First-principles data

[PBEsol] MgCuZn₂O₄ in P3m1, No. 156: net moment = 0.06 μB per atom
[r²SCAN] LiMnBO3 in P-6: net moment = 0.28 μB per atom
[SCAN] TiHf₂NbO₈ in Pmmm, No. 47, (100) in-plane biaxial strain of -2.4%: net moment = 0.04 μB per atom
[LDA] KCrAs in P4/nmm: net moment = 0.00 μB per atom